Calculated properties

Q: What does OFR2 give for the (001) surface of TlIO4 (I41/a) (12.6 Å film)?
A: The ionization potential is 7.41 eV.

Task: estimate the r2SCAN meta-GGA result for a (100) slab of tetragonal CaScPt2Al (I-4m2) (thickness t = 8.3 Å).
Answer: calculated band gap 0.00 eV

Q: What does PBEsol+DMFT give for hexagonal CrCo3 (P63/mmc)?
A: The largest lasting moment of a d shell in the paramagnet is 0.266 μB and the largest instantaneous moment of a d shell is 2.056 μB.

Task: estimate the r2SCAN meta-GGA result for L12 PtNi3 (Pm-3m).
Answer: volume 11.9 Å³ per atom

Q: What does HISS give for a (11-20) slab of trigonal Ta3Cu2Al3 (P3m1) (thickness t = 6.5 Å)?
A: The calculated band gap is 0.00 eV.

Task: estimate the r2SCAN meta-GGA result for a neutral vacancy on the aluminum sublattice (next to 4 As) in triclinic Ga3Al2PAs4 (P1) (supercell of 30 atoms) (remark: doubtful: the moment doesn't fit the electron count, so bands are partly filled on this k-mesh).
Answer: net spin moment of the cell 1.158 μB and largest spin moment on one atom 0.176 μB

Q: What does DFT (PBEsol) give for a (101) slab of tetragonal CaSnS2 (P4/nmm) (thickness t = 7.6 Å)?
A: The ionization potential is 5.27 eV.

Q: What does MACE-MPA-0 (machine-learned potential) give for In substituting for Al in YAlGeO5 (Pbam) (1 in 4)?
A: The substitution energy is 4.87 eV.

Q: What does PET-OMat-S (machine-learned potential) give for a neutral gallium-on-tellurium antisite (site 2 of 3) in monoclinic Ga4Se3Te3 (Cm) (relative to the pure elements, supercell of 30 atoms)?
A: The defect formation energy is 1.42 eV.

Q: What does BEEF-vdW give for a (010) slab of orthorhombic LiSrAs (Pnma) (thickness t = 6.7 Å)?
A: The calculated band gap is 1.00 eV.

Q: What does PET-OMAD-S (machine-learned potential) give for hexagonal Ti2ZnAl3 (P63/mmc)?
A: The volume is 15.3 Å³ per atom.

Q: What does DFT (PBEsol) give for a (110) film of La3Zn2Al (~13 Å thick, outermost Al replaced by In)?
A: The mean distance to the nearest neighbour is 3.133 Å, the height between the outermost atoms is 10.44 Å and the distance from a replaced site to the nearest atom of the rest of the film is 3.277 Å.

Task: estimate the r2SCAN meta-GGA result for triclinic Fe2CoPt5Ni4 (P1).
Answer: mean distance from Co to its 12 nearest neighbours 2.622 Å

Task: estimate the r2SCAN meta-GGA result for a (110) slab of tetragonal Sc3RuAg2 (P4/mmm) (thickness t = 9.2 Å).
Answer: work function 3.73 eV

Task: estimate the HSE06 hybrid DFT result for a (001) slab of tetragonal CaRu4Sn6 (I-42m) (thickness t = 14.7 Å) (remark: doubtful: it includes the strain energy of another functional's geometry).
Answer: surface energy 1.53 J/m²

Task: estimate the DFT (PBEsol) result for MgZn4S4Te (R3m).
Answer: calculated widest gap near the Fermi level 0.309 eV and calculated gap between filled and empty levels 0.309 eV

Task: estimate the r2SCAN meta-GGA result for KLi2LuSb2 (P-3m1).
Answer: volume 26.7 Å³ per atom

Task: estimate the SevenNet-0 (machine-learned potential) result for a silver-for-manganese substitution (7-fold site) in orthorhombic MnSe (Pmm2) (substitution level 1/12) (remark: doubtful: the cells may differ in a second way, such as a distortion that only some of them made, so their differences needn't come from the stated change).
Answer: substitution energy -0.02 eV

Q: What does HISS give for a (010) slab of orthorhombic ScInN2 (Pmc21) (thickness t = 18.3 Å) (remark: doubtful: it includes the strain energy of another functional's geometry)?
A: The surface energy is 1.50 J/m².

Task: estimate the DFT (PBEsol) result for a hafnium-for-tantalum substitution in cubic Ba2CoTaO6 (Fm-3m) (substitution level 1/4).
Answer: density of states within about 0.4 eV of the Fermi level 0.413 states/eV per atom, spin polarisation near the Fermi level -21.65 %, net spin moment of the cell 0.984 μB and largest spin moment on one atom 0.237 μB

Task: estimate the HSE06 hybrid DFT result for a (100) slab of monoclinic Sc2Pd2Ge (C2/c) (thickness t = 8.5 Å).
Answer: calculated band gap 0.00 eV

Task: estimate the rev-vdW-DF2 result for NbWMo2 (Fm-3m).
Answer: density of states within about 0.4 eV of the Fermi level 0.507 states/eV per atom

Q: What does HSE06 hybrid DFT give for Ra2TlTaO6 (Fm-3m) (remark: doubtful)?
A: The hole mass (harmonic mean over directions) is 0.687 m_e.

Task: estimate the HSE06 hybrid DFT result for rhombohedral In2Ga4AlAs7 (R3m).
Answer: calculated widest gap near the Fermi level 0.677 eV and calculated gap between filled and empty levels 0.677 eV

Task: estimate the HSE06 hybrid DFT result for a chlorine-for-fluorine substitution (site 1 of 3) in monoclinic NiBF5 (C2/c) (substitution level 1/20) (remark: not the ground state).
Answer: calculated widest gap near the Fermi level 4.841 eV, calculated gap between filled and empty levels 4.841 eV, net spin moment of the cell 8 μB and largest spin moment on one atom 1.804 μB

Task: estimate the r2SCAN meta-GGA result for Sb substituting for Se (site 2 of 2) in Pb2SeTe (P2/m) (1 in 6).
Answer: substitution energy 1.81 eV

Task: estimate the r2SCAN+rVV10 result for Bi substituting for Hf (next to 6 Se) in a sheet of Hf3Zr2S4Se6 (1 in 6) (remark: doubtful: the moment doesn't fit the electron count, so bands are partly filled on this k-mesh).
Answer: net spin moment of the cell 0.667 μB and largest spin moment on one atom 0.108 μB

Q: What does DSH give for monoclinic NaAgAlBS4 (C2)?
A: The calculated band gap is 4.12 eV.

Q: What does HSE06 hybrid DFT give for monoclinic Ga8N3P3Sb2 (Cm)?
A: The energy of formation is -0.11 eV per atom.

Task: estimate the DFT (PBEsol) result for a (110) slab of tetragonal MgScZr2 (P4mm) (thickness t = 4.5 Å).
Answer: density of states within about 0.2 eV of the Fermi level 1.433 states/eV per atom

Q: What does HISS give for a neutral nickel-on-magnesium antisite in cubic MgNi3B (Pm-3m) (supercell of 35 atoms) (remark: doubtful: the average over energy may be far from the value at the Fermi level itself, and can even change the other way)?
A: The density of states within about 0.4 eV of the Fermi level is 0.390 states/eV per atom.

Task: estimate the HSE06 hybrid DFT result for a (010) slab of orthorhombic Ga (Cmcm) (thickness t = 12.0 Å).
Answer: work function 4.42 eV
In experiments on Ga (Cmce), the work function is 4.32 eV (polycrystal, photoelectric effect).